Simulation summary

a-ZrO2/a-Al2O3 interface with a nearby oxygen vacancy, 1.8 Å from interface 1 in a-ZrO2, coordinated by 4 Zr by HSE06 hybrid DFT (remark: one site in one model; the glass itself may hold the carrier; a lower structure may be missing; this method missed its lab check; includes rebonding) => energy of the vertical +1 → +2 charge transition level measured from the valence band edge of amorphous ZrO2 3.16 eV, Franck-Condon relaxation energy in charge state +2 after the vertical transition from +1 1.36 eV, configuration-coordinate difference ΔQ between the +2 and +1 charge states 8.4 amu^½ Å